tetragonal CaNd$_3$ON$_3$ in P4/mmm, temperature: 600, doping: 20
functional: a constant relaxation time in r²SCAN with spin-orbit coupling
CRTA Seebeck coefficient α at an n-type carrier density of 10²⁰ cm⁻³ and 600 K: -99 μV K⁻¹
Seebeck coefficient at 600 K and a hole concentration of 10²⁰ cm⁻³ in the constant relaxation time approximation: 238 μV K⁻¹

BaBe2P2 in I4/mmm, temperature: 600, doping: 20
functional: a constant relaxation time in r²SCAN with spin-orbit coupling
CRTA Seebeck coefficient α at an n-type carrier density of 10²⁰ cm⁻³ and 600 K: -176 μV K⁻¹
Seebeck coefficient at 600 K and a hole concentration of 10²⁰ cm⁻³ in the constant relaxation time approximation: 207 μV K⁻¹